Simulation summary

Formula, Space group, Method, Result
Ag2Pt2Ca7, Imm2, r2SCAN, nearest neighbours (Ca–Pt) 2.94 Å; nearest neighbours (Ca–Ag) 3.10 Å
MgTiZn, P4/nmm, r2SCAN, nearest neighbours (Ti–Zn) 2.72 Å; nearest neighbours (Mg–Zn) 2.85 Å
Cd3Ba4Li2P6, Cmcm, r2SCAN+rVV10, nearest neighbours (P–P) 2.26 Å; nearest neighbours (Li–P) 2.51 Å; nearest neighbours (Cd–P) 2.62 Å; nearest neighbours (Ba–P) 3.21 Å
AlFeCsF6, Pnma, r2SCAN+U, nearest neighbours (Al–F) 1.79 Å; nearest neighbours (Fe–F) 1.99 Å; nearest neighbours (Cs–F) 3.06 Å
C16H13NO5S2Se, P21, r2SCAN+rVV10, nearest neighbours (C–S) 1.71 Å; nearest neighbours (C–Se) 1.85 Å
NaPbO5As, C2/c, r2SCAN, nearest neighbours (As–O) 1.69 Å; nearest neighbours (Pb–O) 2.04 Å; nearest neighbours (Na–O) 2.25 Å
Al8Au4LaSi, P4mm, r2SCAN, nearest neighbours (Au–Si) 2.46 Å; nearest neighbours (Au–Al) 2.56 Å; nearest neighbours (La–Si) 3.21 Å
BiErO4, C2/c, r2SCAN, nearest neighbours (Bi–O) 2.02 Å; nearest neighbours (Er–O) 2.25 Å
La2Fe2Ga2C, C2/m, r2SCAN, nearest neighbours (Fe–C) 1.82 Å; nearest neighbours (Fe–Ga) 2.46 Å; nearest neighbours (La–C) 2.77 Å
PtZn8, I4/mmm, r2SCAN, nearest neighbours (Zn–Zn) 2.69 Å; nearest neighbours (Pt–Zn) 2.70 Å
InAuF6, P41212, r2SCAN, nearest neighbours (Au–F) 1.92 Å; nearest neighbours (In–F) 2.04 Å
Rh3MgLi4O8, R-3m, r2SCAN, nearest neighbours (Rh–O) 2.04 Å; nearest neighbours (Mg–O) 2.07 Å; nearest neighbours (Li–O) 2.13 Å
Pt6CrTi, P4/mmm, r2SCAN, nearest neighbours (Pt–Pt) 2.74 Å; nearest neighbours (Ti–Pt) 2.74 Å; nearest neighbours (Cr–Pt) 2.76 Å
Ga3RhSc3, C2/m, r2SCAN, nearest neighbours (Rh–Ga) 2.41 Å; nearest neighbours (Ga–Ga) 2.52 Å; nearest neighbours (Sc–Ga) 2.83 Å
SnAu3Pd4, I4/mmm, r2SCAN, nearest neighbours (Pd–Au) 2.79 Å; nearest neighbours (Pd–Sn) 2.79 Å
Sr3Ba4, P6/mmm, r2SCAN, nearest neighbours (Ba–Ba) 3.94 Å; nearest neighbours (Sr–Sr) 4.06 Å; nearest neighbours (Ba–Sr) 4.55 Å
ZnNi5Fe6, Cmmm, r2SCAN, nearest neighbours (Fe–Fe) 2.48 Å; nearest neighbours (Fe–Ni) 2.49 Å; nearest neighbours (Ni–Ni) 2.49 Å; nearest neighbours (Ni–Zn) 2.51 Å
Ca2MgPt4Al3, P-4m2, r2SCAN, nearest neighbours (Pt–Al) 2.48 Å; nearest neighbours (Mg–Pt) 2.60 Å; nearest neighbours (Ca–Pt) 3.18 Å
ZrCuI6, C2, r2SCAN+rVV10, nearest neighbours (Cu–I) 2.57 Å; nearest neighbours (Zr–I) 2.74 Å
CdYbP2O7, P-1, r2SCAN, nearest neighbours (P–O) 1.51 Å; nearest neighbours (Cd–O) 2.28 Å; nearest neighbours (Yb–O) 2.36 Å
Fe2CoF8, I-42m, r2SCAN+U, nearest neighbours (Fe–F) 1.89 Å; nearest neighbours (Co–F) 1.99 Å
CuV6O15, P1, r2SCAN+U, nearest neighbours (V–O) 1.56 Å; nearest neighbours (Cu–O) 1.83 Å
Y8P3Te4S, R-3m, r2SCAN+rVV10, nearest neighbours (Y–P) 2.77 Å; nearest neighbours (Y–S) 2.81 Å; nearest neighbours (Y–Te) 3.10 Å
Sn3InIr4Y2, P-4m2, r2SCAN, nearest neighbours (Ir–Sn) 2.55 Å; nearest neighbours (Ir–In) 2.68 Å; nearest neighbours (Y–Sn) 3.30 Å
Pd2Hf3N, Cmmm, r2SCAN, nearest neighbours (Hf–N) 2.27 Å; nearest neighbours (Hf–Pd) 2.60 Å
PaOCl, C2/m, r2SCAN+rVV10, nearest neighbours (Pa–O) 2.28 Å; nearest neighbours (Pa–Cl) 2.93 Å
barium titanate, P63/mmc, r2SCAN, nearest neighbours (Ti–O) 1.97 Å; nearest neighbours (Ba–O) 2.88 Å
Nb2HfB4, Immm, r2SCAN, nearest neighbours (B–B) 1.84 Å; nearest neighbours (Nb–B) 2.40 Å; nearest neighbours (Hf–B) 2.48 Å
CuY7S5, Cmcm, r2SCAN, nearest neighbours (Y–S) 2.70 Å; nearest neighbours (Y–Cu) 2.89 Å
Al2Mn, Cmmm, r2SCAN, nearest neighbours (Mn–Al) 2.64 Å; nearest neighbours (Al–Al) 2.65 Å
AgFr2AsI6, Fm-3m, r2SCAN+rVV10, nearest neighbours (As–I) 2.87 Å; nearest neighbours (Ag–I) 2.96 Å; nearest neighbours (Fr–I) 4.13 Å
Cu3Fe4P6O24, P-1, r2SCAN+U, nearest neighbours (P–O) 1.50 Å; nearest neighbours (Fe–O) 1.85 Å; nearest neighbours (Cu–O) 1.90 Å